First-principles data

| Formula | Symmetry | System | Functional | Normal traction T_n at rigid opening δ = 0.25 Å [GPa] | Normal traction T_n at rigid opening δ = 0.45 Å [GPa] | Normal traction T_n at rigid opening δ = 0.65 Å [GPa] | Normal traction T_n at rigid opening δ = 0.9 Å [GPa] | Normal traction T_n at rigid opening δ = 1.4 Å [GPa] | Normal traction T_n at rigid opening δ = 2.2 Å [GPa] |
|---|---|---|---|---|---|---|---|---|---|
| Ru | P6_3/mmc, no. 194 | cleavage fracture along a (0001) sheet of F_i defects, 3.95 F per nm² or 1 per 4 primitive cells of the plane, neutral cell, cut between atomic planes 2.13 Å apart | r²SCAN | 23.3 | 26.4 | 23.5 | 19.6 | 11.7 | 4.08 |